Computed values

Task: estimate the HSE06 on r²SCAN geometries result for an O atom (bonded to 2 In and 2 Zn; 2.82 Å from the defect) at an O vacancy (charge 0; the missing O was bonded to 1 Ga and 3 Zn; nearest metals Ga at 1.6 Å, Zn at 1.7 Å, Zn at 2.5 Å, Zn at 2.6 Å and Zn at 3.7 Å) in amorphous InGaZnO4 of low density (5.24 g/cm³) (remark: such values missed their lab check; a learned potential made the glass).
Answer: ¹⁷O quadrupole coupling constant (C_Q) 3.69 MHz